Compound & Space group & System & Theory & Remark & Result \\
\hline
indium copper oxide InCu3O2 & P2 & -1.2% uniaxial strain along [100] & PET-MAD-S 1.6 (machine-learned potential) & - & energy relative to the unstrained cell 0.134 meV/atom; uniaxial stress, positive in tension -0.230 GPa \\
ordered Cd0.25Mg0.5Zn0.25S0.75Se0.25 & Cm & +1.2% biaxial strain in the (001) plane & PBE0@PBE & - & calculated smallest direct gap 3.669 eV \\
CNNb2 & P4/mmm & - & r2SCAN & - & volume 11.0 Å³ per atom \\
ScInN2 & R-3m & +2% biaxial strain in the (0001) plane, other dimensions held & r2SCAN & - & calculated smallest direct gap 1.835 eV \\
NaLaZr2O6 & Fm-3m & - & LAK & - & calculated smallest direct gap 3.313 eV \\
intermetallic AgIn2 & I4/mcm & on the lattice of NiIn2 & PBEsol & doubtful & density of states within about 0.2 eV of the Fermi level 0.355 states/eV per atom \\
hafnium palladium silicide Hf3Pd2Si3 & Cmcm & - & PBE & - & density of states within about 0.4 eV of the Fermi level 0.392 states/eV per atom \\
indium gallium aluminum phosphide InGaAlP3 & Imm2 & - & PBE & doubtful & mean electron effective mass 0.17 electron masses \\